Relaxed structures from a DFT study of these cases:
- C on O's site with added H near the interface of amorphous SiO2 on β-Ga2O3(-201)
- C on O's site near the interface of amorphous SiO2 on β-Ga2O3(-201)

They can include metastable forms and reference structures, such as a clean host or a free molecule. Learned potentials proposed many of the starting structures, and made any amorphous part.

A periodic cell (CGa60O155Si33, charge +1, net moment 1 μB), relaxed in r2SCAN:
249
Lattice="10.5862 0 0 0.3246 10.5813 0 0 0 27.0751" pbc="T T T"
Ga 4.1 6.817 0.311
Ga 7.996 0.586 0.366
Ga 10.268 2.884 0.635
Ga 1.769 4.75 0.685
O 9.783 1.103 0.832
O 3.519 5.15 0.865
O 5.825 7.161 0.9
O 8.053 9.385 0.881
O 8.979 6.538 1.048
O 1.424 3.025 1.139
O 2.063 0.327 1.22
Ga 6.379 8.83 1.299
O 10.769 8.882 1.253
O 6.944 1.633 1.406
O 3.032 7.989 1.375
O 4.117 2.372 1.48
O 6.301 4.469 1.465
O 5.134 10.1 1.506
O 9.075 3.856 1.57
O 0.838 5.964 1.681
Ga 4.567 4.076 2.229
Ga 0.153 0.072 2.27
Ga 5.319 1.202 2.327
Ga 7.448 3.226 2.298
Ga 6.591 6.1 2.33
Ga 9.041 8.443 2.252
Ga 2.476 2.083 2.41
Ga 1.478 7.533 2.423
Ga 3.524 9.595 2.399
Ga 9.702 5.448 2.528
O 7.206 7.989 2.965
O 9.526 10.04 3.25
O 0.791 1.508 3.323
O 1.712 9.298 3.321
O 2.992 3.652 3.427
O 5.095 5.665 3.402
O 10.062 7.276 3.402
O 3.482 0.724 3.452
O 5.79 2.862 3.46
O 7.97 5.317 3.452
O 6.361 0.095 3.624
O 8.533 2.272 3.651
O 10.714 4.374 3.747
O 4.531 8.531 3.673
O 2.325 6.515 3.782
Ga 8.033 0.594 4.147
Ga 10.229 2.669 4.2
Ga 1.847 4.801 4.231
Ga 6.195 9.037 4.234
Ga 4.048 6.86 4.254
Ga 1.552 9.401 5.206
Ga 3.397 0.928 5.286
Ga 5.607 3.057 5.268
Ga 7.79 5.201 5.286
Ga 9.957 7.296 5.262
O 1.052 7.742 5.84
O 5.075 1.387 5.865
O 7.291 3.543 5.877
O 9.465 5.647 5.922
O 8.733 8.479 5.95
O 3.212 9.833 5.863
O 0.067 0.023 5.984
O 7.887 0.696 6.027
O 6.593 6.38 6.04
O 2.247 2.121 6.095
O 10.085 2.8 6.077
O 4.456 4.228 6.103
O 1.679 4.897 6.102
O 3.86 7.015 6.103
O 6.015 9.149 6.063
Ga 9.413 10.016 6.981
Ga 6.098 0.351 7.09
Ga 0.681 1.536 7.089
Ga 8.303 2.435 7.081
Ga 2.896 3.644 7.106
Ga 10.511 4.522 7.098
Ga 5.063 5.768 7.103
Ga 2.09 6.655 7.067
Ga 7.219 7.895 7.056
Ga 4.246 8.785 7.084
O 7.652 9.636 8
O 9.497 1.169 8.067
O 6.721 1.898 8.099
O 3.278 5.399 8.092
O 5.46 7.56 8.078
O 2.72 8.173 8.146
O 10.468 8.861 8.139
O 1.08 3.29 8.159
O 8.958 3.934 8.198
O 0.563 6.036 8.173
O 4.888 10.324 8.15
O 1.692 0.471 8.347
O 8.231 6.815 8.349
O 3.894 2.603 8.404
O 6.08 4.734 8.398
Ga 9.949 7.248 8.825
Ga 1.504 9.365 8.848
Ga 7.781 5.123 8.935
Ga 3.377 0.918 8.954
Ga 5.578 3.053 8.996
Ga 7.651 9.685 9.833
Ga 9.268 1.259 9.943
Ga 3.046 5.572 9.906
Ga 5.208 7.803 9.896
Ga 0.854 3.426 10.011
O 9.394 10.002 10.207
O 4.699 6.128 10.45
O 6.934 8.133 10.437
O 6.615 0.613 10.628
O 0.335 1.774 10.588
O 2.515 3.954 10.6
O 1.983 6.828 10.738
O 9.768 7.265 10.711
O 1.348 9.446 10.708
O 3.187 1.156 10.799
O 4.203 9.048 10.753
C 7.583 1.609 10.931
O 5.343 3.351 10.863
O 7.599 5.151 10.858
O 10.279 4.56 11.011
Ga 7.928 7.085 11.633
Ga 10.229 9.15 11.634
Ga 5.594 5.065 11.697
Ga 0.493 6.191 11.658
Ga 2.669 8.408 11.727
Ga 1.415 0.74 11.859
Ga 3.571 2.867 11.865
Ga 4.506 10.501 12.117
Ga 8.742 4.301 12.164
Ga 6.459 2.117 12.435
O 8.584 8.718 12.461
O 6.316 6.512 12.626
O 10.334 0.158 12.666
O 4.762 1.594 12.796
O 0.643 7.878 12.844
O 2.821 10.043 12.754
O 1.943 2.33 12.859
O 4.173 4.464 12.86
O 1.382 5.19 12.996
O 8.909 6.013 13.044
O 3.585 7.325 13.008
O 5.648 9.413 13.172
O 9.637 3.004 13.257
O 7.014 3.743 13.344
Ga 9.172 1.223 13.489
Ga 0.832 3.537 13.641
Ga 3.053 5.711 13.607
Ga 7.416 9.525 13.589
O 7.428 0.746 13.707
Ga 5.315 7.663 13.708
Si 8.376 6.661 14.513
Si 0.534 7.924 14.477
O 7.306 7.888 14.552
Si 6.992 3.968 15.002
O 0.886 9.42 14.954
O 1.596 6.851 15.055
O 9.724 7.363 15.095
O 7.804 5.347 15.297
O 0.68 4.17 15.363
O 4.772 7.261 15.397
O 9.371 0.604 15.524
O 5.487 4.06 15.589
O 7.672 2.645 15.655
O 3.081 5.163 15.657
Si 1.43 5.467 15.924
Si 0.561 10.494 16.102
O 1.237 1.158 16.311
Si 8.128 1.308 16.431
O 3.251 2.811 16.44
Si 4.133 4.151 16.454
Si 4.836 8.059 16.762
O 3.912 9.42 16.829
O 6.936 0.308 16.86
O 6.378 8.479 17.121
Si 2.162 2.034 17.345
O 0.848 5.88 17.341
O 0.441 9.629 17.436
O 8.951 1.69 17.75
O 4.389 4.623 17.979
O 4.235 7.191 18.009
Si 6.777 9.773 17.994
O 8.116 4.129 18.183
O 3.076 1.1 18.265
O 1.296 2.974 18.339
Si 3.828 10.14 18.298
Si 10.722 6.274 18.746
O 9.103 6.436 18.711
Si 4.835 5.95 18.842
O 6.444 6.102 18.782
O 5.392 10.135 18.81
Si 8.467 2.721 18.894
Si 0.976 9.236 18.928
O 8.014 9.501 19.005
Si 7.873 5.453 19.101
O 2.567 9.476 19.102
O 0.744 7.674 19.215
O 7.081 2.184 19.543
O 0.528 5.084 19.749
Si 0.628 3.471 19.751
O 9.727 2.839 19.888
O 10.548 10.104 19.855
Si 8.998 9.783 20.278
O 4.288 5.955 20.358
O 7.866 4.961 20.636
Si 6.918 1.551 21.043
O 8.069 0.433 21.106
O 1.438 3.074 21.06
O 5.452 0.908 21.236
O 9.106 8.536 21.302
O 3.294 10.307 21.715
Si 7.277 4.348 22.026
Si 4.379 5.615 21.964
O 7.305 2.729 22.072
Si 4.129 0.822 22.169
O 3.542 2.307 22.247
O 5.715 4.728 22.164
Si 2.337 3.353 22.373
O 3.021 4.817 22.361
O 0.883 8.797 22.537
Si 9.823 8.65 22.766
Si 2.158 9.79 22.824
O 4.517 6.899 22.94
O 8.255 4.918 23.164
O 1.186 0.595 23.313
O 9.264 10.003 23.479
O 9.321 7.338 23.572
O 4.608 0.464 23.666
O 1.435 3.114 23.723
O 3.074 9.195 24.011
Si 8.267 6.216 24.132
O 6.732 6.644 24.257
Si 0.894 1.735 24.397
Si 5.218 7.172 24.413
O 9.898 1.606 24.724
O 5.512 8.745 24.737
Si 4.408 9.893 24.654
Si 8.983 0.237 24.877
O 7.663 0.704 25.65
O 8.722 5.786 25.603
O 4.271 6.624 25.587
O 1.627 1.447 25.829
O 9.931 9.691 25.886
O 4.064 10.524 26.105
O 0.242 7.22 26.295
O 1.807 9.378 26.316
Si 2.241 0.184 26.661
O 10.719 4.619 26.7
Si 0.376 8.774 26.677
Si 9.798 6.031 26.759

A periodic cell (CGa60O155Si33, charge +1, net moment 1 μB), relaxed in r2SCAN:
249
Lattice="10.5862 0 0 0.3246 10.5813 0 0 0 27.0751" pbc="T T T"
Ga 4.099 6.822 0.287
Ga 7.993 0.59 0.36
Ga 10.264 2.893 0.608
Ga 1.762 4.76 0.677
O 9.778 1.112 0.831
O 3.514 5.159 0.859
O 5.82 7.161 0.899
O 8.046 9.39 0.88
O 8.976 6.545 1.039
O 1.417 3.036 1.135
O 2.072 0.332 1.217
O 10.768 8.889 1.245
Ga 6.374 8.83 1.298
O 6.948 1.624 1.427
O 3.04 7.993 1.363
O 4.114 2.372 1.472
O 6.289 4.469 1.463
O 5.133 10.102 1.509
O 9.078 3.851 1.576
O 0.837 5.979 1.672
Ga 0.158 0.068 2.247
Ga 4.553 4.081 2.215
Ga 9.04 8.442 2.236
Ga 5.31 1.201 2.33
Ga 7.443 3.234 2.293
Ga 6.576 6.102 2.328
Ga 2.477 2.084 2.399
Ga 1.493 7.537 2.409
Ga 3.528 9.595 2.397
Ga 9.698 5.463 2.518
O 7.2 7.99 2.967
O 9.525 10.044 3.236
O 0.802 1.5 3.3
O 1.723 9.298 3.308
O 2.99 3.657 3.42
O 7.957 5.314 3.44
O 5.09 5.662 3.414
O 10.046 7.285 3.4
O 3.499 0.734 3.468
O 5.776 2.858 3.456
O 6.337 0.089 3.644
O 8.521 2.281 3.665
O 0.139 4.39 3.721
O 4.526 8.525 3.678
O 2.322 6.528 3.785
Ga 8.02 0.589 4.113
Ga 10.242 2.68 4.123
Ga 1.853 4.81 4.231
Ga 6.19 9.02 4.246
Ga 4.044 6.859 4.275
Ga 5.572 3.083 5.249
Ga 1.575 9.396 5.192
Ga 3.437 0.922 5.308
Ga 7.766 5.238 5.276
Ga 9.942 7.323 5.259
O 0.086 0.024 5.949
O 5.107 1.421 5.937
O 7.261 3.56 5.855
O 9.457 5.658 5.874
O 1.03 7.765 5.853
O 3.227 9.833 5.867
O 7.856 0.701 6.007
O 10.139 2.813 6.003
O 6.574 6.405 6.043
O 8.72 8.505 5.984
O 2.296 2.128 6.109
O 4.436 4.243 6.105
O 1.688 4.907 6.101
O 3.839 7.014 6.124
O 5.998 9.141 6.08
Ga 8.394 2.459 6.868
Ga 0.718 1.535 7.049
Ga 9.434 10.021 6.96
Ga 6.094 0.289 7.088
Ga 2.909 3.655 7.143
Ga 10.526 4.558 7.056
Ga 5.05 5.772 7.123
Ga 2.081 6.666 7.089
Ga 7.196 7.91 7.111
Ga 4.218 8.786 7.14
O 9.502 1.166 7.923
O 1.104 3.304 8.138
O 8.963 3.93 8.085
O 3.266 5.394 8.145
O 0.536 6.073 8.125
O 5.42 7.521 8.117
O 2.664 8.206 8.132
O 7.551 9.65 8.089
O 10.407 8.959 8.234
O 4.848 10.35 8.154
O 6.92 1.808 8.319
O 6.115 4.673 8.328
O 8.245 6.813 8.301
O 1.673 0.52 8.361
O 3.965 2.594 8.442
Ga 9.942 7.283 8.819
Ga 7.805 5.122 8.883
Ga 1.493 9.414 8.87
Ga 3.356 0.939 9.018
Ga 5.643 3.034 9.02
Ga 8.505 1.379 9.457
Ga 0.861 3.551 9.963
Ga 3.098 5.5 10
Ga 5.186 7.611 9.974
Ga 7.243 9.759 9.972
O 8.964 10.294 10.289
O 6.896 8.048 10.445
O 4.805 5.895 10.488
O 2.559 3.85 10.611
O 10.505 2.131 10.688
O 9.817 7.418 10.667
O 4.142 8.907 10.704
O 1.285 9.502 10.714
O 2.953 1.148 10.831
O 7.69 5.227 10.763
O 2.037 6.804 10.753
O 5.874 0.403 10.869
C 9.151 2.411 10.92
O 5.793 3.192 10.868
O 10.41 4.803 10.854
Ga 10.114 9.294 11.454
Ga 7.982 7.043 11.59
Ga 0.514 6.29 11.739
Ga 5.745 4.885 11.84
Ga 2.66 8.333 11.79
Ga 8.9 4.207 11.92
Ga 4.618 10.4 11.982
Ga 1.477 0.601 12.055
Ga 3.356 2.802 12.065
Ga 6.222 1.866 12.201
O 8.639 8.696 12.425
O 10.324 0.196 12.617
O 6.388 6.433 12.653
O 4.552 1.561 12.845
O 4.156 4.376 12.82
O 0.74 7.888 12.835
O 2.94 9.929 12.78
Ga 9.142 1.524 12.911
O 9 5.979 12.918
O 1.788 2.284 12.984
O 1.427 5.16 13.039
O 3.689 7.242 12.99
O 7.476 0.811 13.233
O 6.886 3.595 13.191
O 5.707 9.383 13.201
O 9.635 3.203 13.488
Ga 7.49 9.537 13.523
Ga 3.106 5.674 13.641
Ga 5.412 7.624 13.729
Ga 0.8 3.592 13.84
Si 8.419 6.574 14.406
Si 0.568 7.912 14.467
O 7.399 7.859 14.502
Si 6.961 3.85 14.843
O 0.845 9.421 14.931
O 9.786 7.224 15.024
O 7.785 5.242 15.111
O 1.682 6.909 15.086
O 4.829 7.239 15.399
O 7.619 2.532 15.529
O 5.478 3.983 15.516
O 0.732 4.257 15.532
O 9.207 0.382 15.609
O 3.146 5.181 15.66
Si 1.518 5.562 16.003
Si 0.447 10.455 16.104
O 1.09 1.173 16.295
Si 8.075 1.262 16.413
O 3.191 2.805 16.405
Si 4.157 4.094 16.425
Si 4.833 8.038 16.762
O 3.881 9.377 16.831
O 6.817 0.361 16.897
O 6.359 8.488 17.143
Si 2.079 2.025 17.296
O 0.987 6.021 17.425
O 0.483 9.552 17.432
O 8.897 1.72 17.713
O 4.448 4.566 17.948
O 4.217 7.137 17.98
Si 6.72 9.798 18.01
O 2.991 1.066 18.193
O 8.094 4.153 18.158
O 1.272 2.98 18.331
Si 3.779 10.121 18.284
O 9.123 6.443 18.686
Si 4.846 5.912 18.81
O 6.448 6.125 18.776
Si 10.743 6.308 18.793
O 5.329 10.135 18.827
Si 8.435 2.741 18.862
Si 0.963 9.235 18.951
O 7.972 9.541 19.012
Si 7.881 5.475 19.078
O 2.556 9.457 19.138
O 0.701 7.701 19.354
O 7.055 2.218 19.539
Si 0.601 3.467 19.739
O 0.512 5.08 19.762
O 10.523 10.149 19.826
O 9.695 2.847 19.863
O 4.284 5.915 20.325
Si 8.979 9.822 20.262
O 7.871 4.987 20.619
Si 6.912 1.581 21.035
O 8.064 0.468 21.106
O 1.403 3.065 21.058
O 5.449 0.93 21.24
O 9.088 8.576 21.294
O 3.286 10.325 21.715
Si 4.372 5.612 21.935
Si 7.28 4.372 22.004
O 7.305 2.755 22.069
Si 4.123 0.84 22.16
O 3.527 2.32 22.239
O 5.717 4.744 22.158
O 3.008 4.823 22.341
Si 2.318 3.362 22.354
O 0.871 8.819 22.528
Si 9.81 8.68 22.75
Si 2.149 9.806 22.815
O 4.503 6.901 22.914
O 8.259 4.944 23.145
O 1.174 0.607 23.319
O 9.264 10.033 23.478
O 9.306 7.373 23.565
O 4.594 0.483 23.664
O 1.431 3.13 23.721
O 3.06 9.207 24.006
Si 8.259 6.239 24.111
O 6.721 6.652 24.246
Si 0.897 1.752 24.397
Si 5.205 7.177 24.383
Si 4.4 9.901 24.638
O 9.903 1.626 24.75
O 5.5 8.75 24.712
Si 8.981 0.259 24.875
O 8.715 5.806 25.586
O 4.265 6.629 25.567
O 7.659 0.726 25.65
O 1.638 1.462 25.829
O 9.916 9.706 25.89
O 4.068 10.519 26.102
O 0.24 7.232 26.288
O 1.8 9.394 26.312
Si 2.247 0.193 26.652
O 10.709 4.63 26.695
Si 9.79 6.045 26.74
Si 0.371 8.786 26.664

A periodic cell (CGa60O155Si33), relaxed in r2SCAN:
249
Lattice="10.5862 0 0 0.3246 10.5813 0 0 0 27.0751" pbc="T T T"
Ga 4.099 6.841 0.32
Ga 7.999 0.594 0.374
Ga 10.269 2.892 0.644
Ga 1.769 4.76 0.693
O 9.789 1.108 0.828
O 3.522 5.162 0.844
O 5.827 7.177 0.903
O 8.05 9.392 0.877
O 8.982 6.551 1.044
O 1.431 3.027 1.125
O 2.068 0.328 1.22
O 10.775 8.886 1.249
Ga 6.379 8.844 1.326
O 6.94 1.643 1.402
O 3.031 8 1.386
O 4.114 2.377 1.475
O 6.296 4.478 1.455
O 5.128 10.11 1.513
O 9.07 3.872 1.558
O 0.835 5.983 1.671
Ga 4.563 4.084 2.22
Ga 9.046 8.443 2.244
Ga 0.166 0.072 2.271
Ga 5.317 1.209 2.337
Ga 7.446 3.24 2.299
Ga 6.585 6.105 2.33
Ga 2.478 2.092 2.414
Ga 1.478 7.54 2.441
Ga 3.528 9.602 2.426
Ga 9.7 5.461 2.536
O 7.214 7.992 2.966
O 9.534 10.041 3.231
O 0.796 1.516 3.314
O 1.714 9.307 3.331
O 5.785 2.869 3.446
O 2.988 3.669 3.414
O 7.962 5.314 3.44
O 5.083 5.671 3.392
O 10.06 7.284 3.404
O 3.485 0.737 3.462
O 6.368 0.083 3.614
O 8.543 2.268 3.628
O 0.146 4.371 3.717
O 4.549 8.525 3.669
O 2.326 6.519 3.786
Ga 8.043 0.588 4.133
Ga 10.233 2.677 4.191
Ga 1.851 4.806 4.254
Ga 4.048 6.865 4.272
Ga 6.209 9.027 4.255
Ga 1.549 9.416 5.232
Ga 3.399 0.935 5.309
Ga 5.591 3.081 5.253
Ga 7.774 5.233 5.288
Ga 9.94 7.325 5.277
O 7.289 3.551 5.83
O 3.225 9.83 5.85
O 5.086 1.406 5.853
O 9.471 5.649 5.871
O 1.034 7.762 5.852
O 0.07 0.041 6.005
O 7.902 0.692 5.994
O 6.573 6.441 5.978
O 8.727 8.519 5.962
O 2.267 2.142 6.117
O 10.103 2.817 6.058
O 4.436 4.247 6.091
O 1.677 4.911 6.113
O 3.837 7.025 6.113
O 6.008 9.159 6.074
Ga 8.335 2.447 7.012
Ga 9.396 10.054 7.025
Ga 6.102 0.327 7.056
Ga 0.683 1.562 7.11
Ga 2.893 3.674 7.143
Ga 10.5 4.553 7.113
Ga 5.051 5.807 7.083
Ga 2.075 6.668 7.104
Ga 7.209 7.921 7.084
Ga 4.223 8.799 7.145
O 6.798 1.833 8.042
O 7.611 9.66 8.047
O 9.488 1.211 8.059
O 8.937 3.964 8.141
O 3.266 5.407 8.14
O 0.531 6.083 8.135
O 5.434 7.535 8.102
O 2.663 8.212 8.118
O 4.863 10.362 8.11
O 1.094 3.31 8.173
O 6.131 4.754 8.248
O 10.404 8.962 8.241
O 1.714 0.508 8.335
O 8.265 6.827 8.254
O 3.964 2.646 8.442
Ga 5.705 3.061 8.811
Ga 9.94 7.292 8.827
Ga 7.786 5.176 8.923
Ga 1.494 9.42 8.854
Ga 3.398 0.957 8.965
Ga 9.054 1.491 9.908
Ga 7.397 9.764 9.907
Ga 3.116 5.453 10.001
Ga 5.264 7.567 9.983
Ga 0.882 3.366 10.051
O 6.979 8.05 10.383
O 9.082 10.291 10.395
O 4.845 5.828 10.478
O 0.221 1.759 10.601
O 6.349 3.235 10.575
O 2.588 3.804 10.629
O 9.835 7.348 10.685
O 4.147 8.802 10.705
O 1.278 9.444 10.693
O 5.89 0.197 10.844
O 3.086 1.111 10.781
O 7.689 5.368 10.775
O 2.016 6.715 10.78
C 7.733 2.575 10.996
O 10.351 4.566 10.972
Ga 10.14 9.205 11.546
Ga 7.974 7.05 11.63
Ga 0.454 6.174 11.708
Ga 1.385 0.647 11.829
Ga 2.627 8.32 11.755
Ga 8.721 4.032 11.922
Ga 5.862 4.889 11.858
Ga 4.607 10.365 11.918
Ga 3.449 2.709 12.037
Ga 6.536 1.501 12.091
O 8.617 8.641 12.479
O 6.326 6.528 12.632
O 10.341 0.099 12.687
O 4.792 1.576 12.689
O 4.224 4.322 12.741
O 2.892 9.979 12.667
O 0.71 7.862 12.828
O 1.866 2.239 12.948
O 1.409 5.121 13.023
O 8.98 5.941 12.99
O 3.6 7.225 13.025
O 5.637 9.364 13.249
O 6.906 3.878 13.275
O 9.641 2.965 13.364
Ga 9.225 1.197 13.542
Ga 3.116 5.577 13.512
O 7.49 0.614 13.562
Ga 7.423 9.392 13.614
Ga 0.782 3.514 13.714
Ga 5.304 7.614 13.731
Si 8.448 6.577 14.456
Si 0.577 7.915 14.456
O 7.364 7.802 14.593
Si 6.986 3.977 14.892
O 0.898 9.421 14.954
O 1.647 6.89 15.087
O 9.78 7.313 15.056
O 7.874 5.292 15.29
O 0.704 4.187 15.427
O 4.794 7.25 15.439
O 9.357 0.584 15.525
O 7.643 2.602 15.527
O 5.518 4.066 15.603
O 3.118 5.141 15.593
Si 1.479 5.498 15.913
Si 0.563 10.491 16.095
O 1.223 1.171 16.313
Si 8.106 1.336 16.392
Si 4.159 4.16 16.437
O 3.265 2.821 16.463
Si 4.845 8.082 16.771
O 3.92 9.446 16.832
O 6.924 0.341 16.863
O 6.383 8.51 17.141
Si 2.154 2.051 17.341
O 0.943 5.901 17.363
O 0.443 9.64 17.441
O 8.932 1.74 17.705
O 4.387 4.664 17.963
O 4.238 7.24 18.038
Si 6.774 9.811 17.998
O 8.07 4.145 18.174
O 3.048 1.109 18.277
O 1.289 2.984 18.345
Si 3.825 10.157 18.299
Si 10.744 6.285 18.726
O 9.121 6.436 18.67
Si 4.836 5.979 18.834
O 6.446 6.141 18.794
O 5.388 10.174 18.819
Si 8.445 2.74 18.868
Si 0.982 9.245 18.927
O 8.014 9.546 19.014
Si 7.876 5.48 19.079
O 2.572 9.478 19.108
O 0.731 7.69 19.232
O 7.075 2.181 19.537
Si 0.609 3.487 19.743
O 0.516 5.099 19.751
O 9.704 2.858 19.865
O 10.561 10.123 19.858
Si 9.01 9.811 20.277
O 4.286 5.962 20.352
O 7.881 4.996 20.623
Si 6.937 1.564 21.045
O 8.1 0.463 21.118
O 1.392 3.094 21.073
O 5.484 0.898 21.269
O 9.106 8.56 21.302
O 3.312 10.303 21.711
Si 7.29 4.376 22.006
Si 4.384 5.624 21.952
O 7.318 2.757 22.059
Si 4.132 0.837 22.159
O 3.541 2.321 22.166
O 5.726 4.745 22.154
Si 2.337 3.361 22.353
O 3.027 4.822 22.354
O 0.889 8.803 22.533
Si 9.827 8.667 22.763
Si 2.166 9.796 22.814
O 4.518 6.904 22.934
O 8.262 4.941 23.153
O 1.194 0.606 23.29
O 9.28 10.021 23.483
O 9.32 7.358 23.571
O 4.556 0.529 23.686
O 1.475 3.112 23.727
O 3.073 9.207 24.01
Si 8.271 6.232 24.131
O 6.734 6.653 24.262
Si 0.924 1.733 24.395
Si 5.225 7.199 24.399
Si 4.409 9.911 24.645
O 9.929 1.613 24.733
O 5.535 8.782 24.66
Si 9.004 0.25 24.884
O 8.73 5.795 25.598
O 4.279 6.691 25.588
O 7.683 0.724 25.651
O 1.67 1.43 25.814
O 9.943 9.696 25.886
O 4.085 10.491 26.119
O 0.245 7.225 26.286
O 1.817 9.373 26.315
Si 2.261 0.171 26.668
O 10.723 4.627 26.699
Si 0.385 8.775 26.677
Si 9.804 6.037 26.761
